formula & space group & system & theory & remark & result \\
\hline
tantalum disilicide (TaSi$_2$) & P6$_2$22 & interstitial Co (Co$_{\mathrm{i}}$) diffusion & DFT (r2SCAN) & - & Q$_{Bader}$(Co), lowest-energy state -1.99 e; m_Co, lowest-energy state 0.0 Bohr magnetons; relaxation volume in the lowest-energy state 12.7 Å3; closest Co-Si contact in the lowest-energy structure 2.09 Å; closest Co-Ta contact in the lowest-energy structure 2.67 Å \\
(111)-oriented CoSi$_2$ with a bare surface ending in the atomic planes Si, Co, Si & - & surface Co atom (bonded to 7 Si, and to S of the adsorbate; 0.6 Å below the adsorbate-free surface's top heavy atom) beside intact adsorbed SO2, surface coverage 0.91 nm⁻² & r2SCAN on r2SCAN+rVV10 geometries & - & net Bader charge of the cobalt atom in the ground state -0.95 e; Co Bader charge (core-hole state, incl. hole charge) -0.70 e \\
single interstitial Co atom in a-Si$_2$N$_2$O & - & in the +1 charge state, mean over the most stable site of each cell & DFT (r2SCAN) & a learned potential made the glass; the guest binds to a flaw of the glass in some cells & Bader partial charge of cobalt 0.72 e; total magnetic moment 2 Bohr magnetons \\
clean Co(0001) & - & surface Co atom (bonded to 9 Co, and to 2 F of the adsorbate; 0.2 Å above the adsorbate-free surface's top heavy atom; one of 2 alike) beside the adsorbed product of the step MoF6 → MoF5* + F*, surface coverage 1.19 nm⁻² & r2SCAN on r2SCAN+rVV10 geometries & the product may have lower forms & net Bader charge of the cobalt atom in the ground state 0.35 e; Co Bader charge (core-hole state, incl. hole charge) 0.19 e; Co local magnetic moment (spin part, ground state) 2.02 Bohr magnetons; local spin moment of Co in the presence of the core hole 0.64 Bohr magnetons \\
an extra Co atom in amorphous GeSe2 & - & charge +2, mean over cells' lowest sites & DFT (r2SCAN) & a learned potential made the glass; the guest binds to a flaw of the glass in some cells & Bader partial charge of cobalt 0.79 e; total magnetic moment 3 Bohr magnetons \\
one cobalt atom on an unsupported, defect-free monolayer of 1H-MoTe$_2$ & - & where the adatom comes to rest & r2SCAN+rVV10 & - & Bader partial charge of cobalt 0.12 e; Hirshfeld magnetic moment of Co 1.28 Bohr magnetons; total magnetic moment 1 Bohr magnetons; minimum Co–Te distance 2.36 Å; minimum Co–Mo distance 2.64 Å \\
NiAl & Pm-3m & Co on Al's site at the antiphase boundary on (110), with a shift of 1/2[1-11], after sliding sideways from the ideal structure & DFT (r2SCAN) & - & net atomic charge of Co from Bader analysis, site nearest the fault plane -0.16 e; shortest interatomic distance from Co at the site adjacent to the fault plane (closest site) 2.465 Å; cobalt Bader net charge away from the fault (bulk-like site) 0.14 e; nearest-neighbor distance of Co far from the fault 2.481 Å; relaxation volume at a bulk-like site far from the fault plane -1.1 Å3 \\
one Co atom on free-standing pristine monolayer 1H-WSe2 & - & where it lands & r2SCAN+rVV10 & - & Bader partial charge of cobalt 0.34 e; Hirshfeld magnetic moment of Co 1.19 Bohr magnetons; total magnetic moment 1 Bohr magnetons; minimum Co–Se distance 2.21 Å; minimum Co–W distance 2.58 Å \\
Co adatom on free-standing 1T-phase PtSe$_2$ monolayer with a single Pt monovacancy & - & at its adsorption site for approach from above & r2SCAN+rVV10 & - & Bader partial charge of cobalt 0.56 e; minimum Co–Se distance 2.36 Å \\
TiRu & Pm$\bar{3}$m & vacancy-assisted Co migration, substitutional on the Ti site, paired with V_Ti & DFT (r2SCAN) & - & q$_{Bader}$(Co) at the transition state 0.16 e; Co magnetic moment at the saddle point 2.18 Bohr magnetons; relaxation volume at the saddle point -3.9 Å3; minimum Co-Ru distance at the transition state 2.67 Å; minimum Co-Ti distance at the transition state 2.94 Å \\
TaB2 & P6/mmm & Co migration by the interstitial mechanism & DFT (r2SCAN) & - & q$_{Bader}$(Co) at the transition state -0.47 e; Co magnetic moment at the saddle point 0.0 Bohr magnetons; relaxation volume at the saddle point 17.5 Å3; minimum Co-B distance at the transition state 1.92 Å; minimum Co-Ta distance at the transition state 2.09 Å \\
an extra Co atom in amorphous HfSiO4 & - & charge +2, mean over cells & DFT (r2SCAN) & a learned potential made the glass & Bader charge of cobalt (Co) at the saddle point of the diffusion hop 1.39 e; total magnetic moment at the transition state of migration 3 Bohr magnetons; d$_{NN}$(Co) at the migration transition state 1.91 Å; E$_{strain}$ of the glass (transition state of migration) 2.43 eV \\
divanadium nitride (V$_2$N) & P$\bar{3}$1m & substitutional Co on the N site (Co$_{\mathrm{N}}$), most stable of the symmetry-inequivalent sites & DFT (r2SCAN) & - & partial charge on cobalt from Bader analysis -1.36 e; local magnetic moment on Co 0.0 Bohr magnetons; relaxation volume 8.8 Å3; minimum Co-V distance 2.06 Å \\
AlTiN$_2$ & I4$_1$/amd & substitutional Co on the N site (Co$_{\mathrm{N}}$), ordered alloy & DFT (r2SCAN) & - & partial charge on cobalt from Bader analysis -2.01 e; local magnetic moment on Co 0.0 Bohr magnetons; relaxation volume 10.5 Å3; minimum Co-Ti distance 2.04 Å; minimum Co-Al distance 2.24 Å \\
amorphous SiO$_2$ with 4.1 OH groups/nm² & - & Co atom (in a molecule with no bond to the surface; bonded to 7 C) of intact adsorbed CoCp(CO)2, surface coverage 0.69 nm⁻² & r2SCAN on r2SCAN+rVV10 geometries & one small patch, and a learned potential made the glass; the surface is metastable, as it has a lower form & net Bader charge of the cobalt atom in the ground state 0.56 e; Co Bader charge (core-hole state, incl. hole charge) 0.46 e; screening electrons gained by the adsorbate with the core hole (Bader count, which overstates charge transfer) 0.07 \\
AlIr & Pm$\bar{3}$m & Co substituting for Al at the (110) antiphase boundary, R = 1/2[1$\bar{1}$1], after in-plane sliding away from the ideal structure & DFT (r2SCAN) & an electronic state is unsure; a structure wasn't relaxed in its final electronic state & net atomic charge of Co from Bader analysis, site nearest the fault plane 0.49 e; shortest interatomic distance from Co at the site adjacent to the fault plane (closest site) 2.56 Å; cobalt Bader net charge away from the fault (bulk-like site) 0.53 e; nearest-neighbor distance of Co far from the fault 2.609 Å; relaxation volume at a bulk-like site far from the fault plane -1.3 Å3 \\